Calculated properties

PET-OMat-S (machine-learned potential) gives a neutral La vacancy in Al$_{5}$LaRh (P4/mmm) (28-atom cell, chemical potentials of the pure elements) a ΔE$_{f}$ of 2.88 eV.
r²SCAN+D3(BJ) gives a neutral Al-on-Cu antisite defect (next to 3 Al and 9 Cu) in Ag$_{3}$Al$_{3}$Cu$_{2}$ (P3m1) (32-atom cell, chemical potentials of the pure elements) a ΔE$_{f}$ of -0.23 eV.
BLYP gives neutral N in an interstitial position in Ir$_{3}$Mg$_{2}$Zn$_{3}$ (Amm2) (24-atom cell, chemical potentials of the pure elements) (remark: doubtful: it includes the strain energy of another functional's geometry) a ΔE$_{f}$ of 1.25 eV.
PBEsol predicts that a neutral Bi vacancy in Ti6InBi (Amm2) (32-atom cell, from the pure elements) has a ΔE$_{f}$ of 3.70 eV.
PBEsol predicts that a neutral Zr vacancy (4-fold site) in Zr6PtGe2 (P31m) (27-atom cell, from the pure elements) has a ΔE$_{f}$ of 2.56 eV.
PET-MAD-S 1.6 (machine-learned potential) gives a neutral Mg-on-Al antisite in CaMgAl4 (F-43m) (48-atom cell, from the pure elements) a ΔE$_{f}$ of 0.35 eV.
PET-OMat-S (machine-learned potential) gives a neutral In vacancy in In$_{2}$LaMgZn (I$\bar{4}$m2) (25-atom cell, chemical potentials of the pure elements) a ΔE$_{f}$ of 0.39 eV.
HSE06+D3(BJ) predicts that a neutral S vacancy (site 4 of 5) in Hf2TaS5Te (P3m1) (36-atom cell, from the pure elements) (remark: doubtful: it includes the strain energy of another functional's geometry) has a ΔE$_{f}$ of 4.85 eV.
PBEsol predicts that a neutral Mo-on-Ni antisite defect (next to 2 Mo and 10 Ni) in MoNi$_{8}$ (I4/mmm) (Mo-rich environment, 27 atoms per supercell) has a ΔE$_{f}$ of 0.55 eV.
vdW-DF2 gives neutral Cu in an interstitial position in Al$_{4}$Ga$_{2}$N$_{3}$P$_{3}$ (P3m1) (48-atom cell, chemical potentials of the pure elements) (remark: doubtful: it includes the strain energy of another functional's geometry) a ΔE$_{f}$ of 3.54 eV.
PBEsol gives a neutral P-on-As antisite (site 3 of 5) in In2Al5P2As5 (Cm) (42-atom cell, from the pure elements) a ΔE$_{f}$ of -0.19 eV.
GAM predicts that a neutral Li vacancy in Cd$_{2}$GaLiS$_{4}$ (I$\bar{4}$2m) (32-atom cell, chemical potentials of the pure elements) has a ΔE$_{f}$ of 3.42 eV.
r2SCAN gives a neutral Sn-on-Ge antisite (next to 4 Sn) in Si7Ge3Sn4 (P1) (28-atom cell, from the pure elements) a ΔE$_{f}$ of 0.39 eV.
PBEsol gives a neutral Rh vacancy (site 2 of 2) in CrMnRh$_{6}$ (P$\bar{6}$m2) (24-atom cell, chemical potentials of the pure elements) (remark: doubtful) a ΔE$_{f}$ of 2.28 eV.
r²SCAN+SOC predicts that a neutral Pt-on-As antisite defect in AsPtSb (P2$_{1}$3) (48-atom cell, chemical potentials of the pure elements) (remark: doubtful: it includes the strain energy of another functional's geometry) has a ΔE$_{f}$ of 1.91 eV.
r2SCAN gives a neutral Ag vacancy in ordered AgSn$_{0.5}$Si$_{0.5}$Te$_{2}$ (Fmm2) (32-atom cell, chemical potentials of the pure elements) a ΔE$_{f}$ of 0.24 eV.
MACE-MPA-0 (machine-learned potential) gives a neutral Pt vacancy (site 2 of 3) in Pt$_{3}$Sr (R$\bar{3}$m) (Sr-rich environment, 36 atoms per supercell) a ΔE$_{f}$ of -0.16 eV.
HSE06 predicts that a neutral As vacancy in Sc3CAs (Cmcm) (30-atom cell, from the pure elements) (remark: doubtful: it includes the strain energy of another functional's geometry) has a ΔE$_{f}$ of 4.03 eV.
PBEsol gives a neutral S vacancy (next to 3 Cd and 1 Mg) in Cd$_{3}$HgMg$_{2}$S$_{6}$ (Cm) (36-atom cell, chemical potentials of the pure elements) a ΔE$_{f}$ of 2.75 eV.
AM05 predicts that a neutral Zn vacancy in zinc metatitanate (P$\bar{1}$) (30-atom cell, chemical potentials of the pure elements) (remark: doubtful: it includes the strain energy of another functional's geometry) has a ΔE$_{f}$ of 5.79 eV.
SevenNet-0 (machine-learned potential) predicts that a neutral Si vacancy (site 2 of 3) in V3CoNi2Si3 (P3m1) (36-atom cell, from the pure elements) has a ΔE$_{f}$ of 2.54 eV.
PET-OMat-S (machine-learned potential) gives a neutral W vacancy in W2MoVTe8 (Imm2) (24-atom cell, from the pure elements) (remark: doubtful: it includes the strain energy of another functional's geometry) a ΔE$_{f}$ of 2.22 eV.
r²SCAN+rVV10 gives a neutral V vacancy (site 1 of 2) in Na2SVO4F3 (P-1) (44-atom cell, from the pure elements) (remark: doubtful: it includes the strain energy of another functional's geometry) a ΔE$_{f}$ of 7.67 eV.
PBEsol gives a neutral Au vacancy in AuRu$_{2}$Ti$_{3}$ (P4/mmm) (24-atom cell, chemical potentials of the pure elements) a ΔE$_{f}$ of 1.95 eV.